Computed values

dissociative attachment process e + SnHI3 → I⁻ + SnHI2 in the gas phase; r2SCAN-D4//ωB97X-D3(BJ) (remark: not checked against measurements); 0 K thermochemical limit for the reaction -0.62 eV
surface reaction AlH(CH3)2Cl(ads) + ScCl2(ads) → AlH(CH3)Cl(ads) + Sc(CH3)Cl2(ads) on Al/Sc-terminated Al3Sc(111); optB88-vdW//rev-vdW-DF2 (remark: the same calculation in rev-vdW-DF2 missed its lab check; the saddle is only one stage's, and another may be higher; the barrier may be too low, as DFT didn't follow the whole path; DFT didn't follow the whole path); activation energy relative to the separately adsorbed reactants 0.40 eV
SiI2 adsorbed on the Si-terminated CoSi2(111) surface; rev-vdW-DF2 (remark: this method missed its lab check); adsorption energy E_ads (negative = bound) -2.46 eV; energy of formation from HI(g), SiH4(g) and H2(g) -2.54 eV
interstitial H near the interface of SiO2 on Si(001) under 1.5% biaxial compression, 8.3 Å into the Si from interface 1, bonded to 2 Si at charge +1, bonded to 1 Si at charge -1; HSE06 (remark: one site in one model; this method missed its lab check); one third of the trace of the 29Si hyperfine tensor A, atom with the most spin, charge state 0 -147.2 MHz
2H-WS2 (P63/mmc) with a substitutional Br_S density of 5.7×10²⁰ cm⁻³ (1.56% of the S sublattice), periodically doped bulk layered solid, neutral dopants, cell held at the pristine r2SCAN+rVV10 size and shape, no spin-orbit interaction; r2SCAN on r2SCAN+rVV10 geometries (remark: not checked against measurements); rigid-band Fermi level above the CBM of the pristine host at the same electron density 0.133 eV; Fermi-level density of states N(EF) for the same number of electrons in rigid host bands 6.8e+21 per eV per cm³
cleavage of HCl* to Cl* + H* on Rh(111) with a preadsorbed I adlayer of areal density 6.0 nm⁻², 1.01 nm² of surface per periodic cell; RPBE//rev-vdW-DF2; reverse reaction barrier with respect to separately adsorbed products 0.66 eV
V_O–2F complex near the interface of a-HfO2 on a-SiO2, distance from interface 1 into the amorphous HfO2: 0.3 Å; r2SCAN (remark: one site in one model; not checked against measurements); binding energy of 2 F relative to free atoms (positive = bound), in charge state 0 before and after 11.30 eV; total detachment energy of 2 F to free atoms, Fermi level at the conduction band edge of amorphous HfO2 11.30 eV
gaseous Ru(Me-amd)2(CO), name: carbonylbis(N,N'-dimethylacetamidinato)ruthenium; ωB97M-V without VV10//ωB97X-D3(BJ) (remark: not checked against measurements); electronic contribution to the mean static polarizability 27.4 Å^3
bare W(110) surface, reaction [C4H10O3P]H* + Hf(NEtMe)4 → [C4H10O3P]Hf(NEtMe)3* + HNEtMe (Hf(NEtMe)4 = tetrakis(ethylmethylamido)hafnium) at a full inhibitor layer of butylphosphonic acid (bound by BuPO3H2 → PC4H10O3* + ½ H2; 5.4 per nm²), less one molecule per cell,, cell footprint 1.48 nm²; optB88-vdW//r2SCAN+rVV10 (remark: not checked against measurements; a chelated product may be lower; a product has no bond to the surface, and might desorb; the reference layer relaxed to a lower form); ΔEr for forming the adsorbed products from the non-interacting reactants -0.21 eV
4-layer stack of InSe in AbbA CaaC AccA CaaC stacking, stacking sequence read from the bottom up, capital letters denote anions; r2SCAN+rVV10; in-plane lattice parameter a constrained to the monolayer value 4.005 Å
HCl(a) → Cl(a) + H(a) dissociation step on the Al/Co-terminated CoAl(110) facet; optB88-vdW//rev-vdW-DF2 (remark: the same calculation in rev-vdW-DF2 missed its lab check; the saddle is mainly another motion than the bond's breaking); forward activation barrier from the adsorbed reactant 0.06 eV; transition-state level on the energy profile, with the gas-phase reactant as zero -0.23 eV
net deposition reaction TaF5 (g) + 13⁄2 Si2H6 (g) -> TaSi2 (s) + 5⁄4 SiF4 (g) + 39⁄4 SiH4 (g); ωB97M(2) with measured sublimation enthalpies and rev-vdW-DF2's formation energy of the solid (remark: the same calculation in ωB97M-V missed its lab check); ΔH_rxn(298 K) -4.53 eV
a-InGaZnO4 at a low density of 5.24 g/cm³, O atom (bonded to 3 Ga; 3.21 Å from the defect) at interstitial H (charge +1; as a hydroxyl; nearest metals Ga at 2.3 Å, Zn at 2.5 Å, In at 2.6 Å, Ga at 2.8 Å and Zn at 3.4 Å); LAK on r2SCAN geometries (remark: such values missed their lab check; a learned potential made the glass; includes a lasting rearrangement of the glass); ¹⁷O quadrupole coupling C_Q (eQV_zz/h) 4.39 MHz
the reactant complex of the gas-phase oxidative addition Co(CO)3 + HCl → CoHCl(CO)3, doublet; PW6B95-D3(BJ)//ωB97X-D3(BJ) (remark: not checked against measurements); 298 K enthalpy referenced to the isolated reactants -8.3 kJ/mol
C-type Y2O3, oxygen interstitial adjacent to the hydrogen interstitial (O_i–H_i), ground-state configuration in each charge state; HSE06 (remark: not checked against measurements); minimum principal component of the elastic dipole tensor, charge state -1, Fermi level at the valence band maximum (positive for expansion) 5.0 eV; P2 (principal elastic dipole components ordered P1 ≤ P2 ≤ P3, positive = expansive), q = -1, EF = E_VBM 7.0 eV; highest elastic dipole principal value for the defect with charge -1, Fermi level at the top of the valence band (expansion positive) 14.7 eV
Sc_Al–V_N complex at the 180° (10-10) domain wall in wurtzite AlN, IDB* zigzag wall, q = +1, defect sites (0.333, 0.667, 0) and (0.667, 0.333, 0) in the paraelectric reference cell, 93 Å² of wall per defect, wall kept planar as it moves; HSE06 on r2SCAN+rVV10 geometries (remark: not checked against measurements; uncorrected for its images' field, which can attract the wall); domain-wall step barrier through the defect, easier direction 2.260 eV; domain-wall step barrier through the defect, harder direction 2.381 eV; maximum cumulative energy rise as the domain wall passes the defect, easier direction 3.352 eV; overall energy barrier for the domain wall to pass the defect, harder direction 3.361 eV